First-principles data

## TaZn in Pm-3m
r²SCAN results
volume: 16 Å^3/atom

## Ba2Ga3Si in P6/mmm
r²SCAN results
volume: 28 Å^3/atom